Simulation summary

Task: estimate the TPSS result for a neutral Te vacancy in Mg2Cd2S3Te (Cmmm) (32-atom cell, from the pure elements) (remark: doubtful: it includes the strain energy of another functional's geometry).
Answer: defect formation enthalpy ΔHf 1.01 eV

Task: estimate the rev-vdW-DF2 result for a neutral Ta vacancy (VTa) (site 3 of 3) in ordered TaAs₀.₄P₀.₆ (P-6m2, hexagonal) (vs. pure elements, 30 atoms/cell) (remark: doubtful: it includes the strain energy of another functional's geometry).
Answer: defect formation enthalpy ΔHf 4.23 eV

Task: estimate the r²SCAN result for a neutral Ti interstitial (Tiᵢ) in ScHf₂Zr₄Ti (P4/mmm, tetragonal) (vs. pure elements, 32 atoms/cell).
Answer: defect formation enthalpy ΔHf 2.06 eV

Task: estimate the r²SCAN result for a neutral Sr-on-La antisite (site 2 of 3) in SrLa5In6 (Immm) (24-atom cell, from the pure elements).
Answer: defect formation enthalpy ΔHf 0.29 eV

Task: estimate the SG4 result for a neutral N vacancy (VN) (site 2 of 3) in In₈N₃P₂As₃ (Pm, monoclinic) (vs. pure elements, 32 atoms/cell) (remark: doubtful: it includes the strain energy of another functional's geometry).
Answer: defect formation enthalpy ΔHf 0.08 eV

Task: estimate the MS-PBEl result for a neutral Hg interstitial (Hgᵢ) in ordered Cd₀.₂Hg₀.₆Zn₀.₂S (Cm, monoclinic) (vs. pure elements, 30 atoms/cell) (remark: doubtful: it includes the strain energy of another functional's geometry).
Answer: defect formation enthalpy ΔHf 1.73 eV

Task: estimate the WC result for a neutral O vacancy (VO) in strontium hafnate (SrHfO₃) (R-3, rhombohedral) (vs. pure elements, 30 atoms/cell) (remark: doubtful: it includes the strain energy of another functional's geometry).
Answer: defect formation enthalpy ΔHf 6.69 eV

Q: What does r²SCAN give for a neutral P vacancy (Vac_P) in MgMnVP₂O₈F₂ (P-1, triclinic) (vs. pure elements, 30 atoms/cell) (remark: doubtful)?
A: The defect formation enthalpy ΔHf is 8.94 eV.

Q: What does r²SCAN give for neutral F in an interstitial position (Fᵢ) in In₅AlAs₄Sb₂ (P3m1, trigonal) (vs. pure elements, 36 atoms/cell)?
A: The defect formation enthalpy ΔHf is -2.65 eV.

Task: estimate the PET-OMat-S (machine-learned potential) result for a neutral Al vacancy (next to 4 Al, 6 Cu and 2 Zr) in ZrCu7Al5 (Cm) (26-atom cell, from the pure elements).
Answer: defect formation enthalpy ΔHf 1.92 eV

Q: What does revTPSS give for a neutral Nb vacancy (next to 1 C and 5 N) in Nb3CN2 (Cmc21) (24-atom cell, from the pure elements) (remark: doubtful: it includes the strain energy of another functional's geometry)?
A: The defect formation enthalpy ΔHf is 3.52 eV.

Q: What does r2SCAN+rVV10 give for a neutral O vacancy (VO) (next to 1 Cr, 4 Mg and 1 Ni) in Mg₆CrNiO₈ (P4/mmm, tetragonal) (vs. pure elements, 32 atoms/cell)?
A: The defect formation enthalpy ΔHf is 6.04 eV.

Q: What does mBEEF give for a neutral Mg vacancy (VMg) (site 2 of 2) in Mg₂PbSnS₄ (P2/m, monoclinic) (vs. pure elements, 32 atoms/cell) (remark: doubtful: it includes the strain energy of another functional's geometry)?
A: The defect formation enthalpy ΔHf is 2.79 eV.

Task: estimate the LDA result for a neutral S vacancy (VS) (site 2 of 2) in ordered ZnS₀.₄Se₀.₂Te₀.₄ (R3m, rhombohedral) (vs. pure elements, 40 atoms/cell).
Answer: defect formation enthalpy ΔHf 3.98 eV

Task: estimate the r2SCAN+rVV10 result for a neutral Y vacancy in YZn6Ga2 (P4/mmm) (36-atom cell, from the pure elements) (remark: doubtful).
Answer: defect formation enthalpy ΔHf 3.49 eV

Q: What does LAK give for a neutral N interstitial (Nᵢ) in HfNb₂WN₄ (P-6m2, hexagonal) (vs. pure elements, 32 atoms/cell) (remark: doubtful: it includes the strain energy of another functional's geometry)?
A: The defect formation enthalpy ΔHf is 3.19 eV.